First-principles data

Mg at the (20-21)[1-210] symmetric tilt grain boundary in hcp Ru, substituting for Ru 1.2 Å from the boundary plane, one solute atom per 0.72 nm²
functional: DFT-r2SCAN
remark: this method missed its lab check
solute segregation energy, referenced to a substitutional site in bulk Ru (negative values favour segregation): -0.11 eV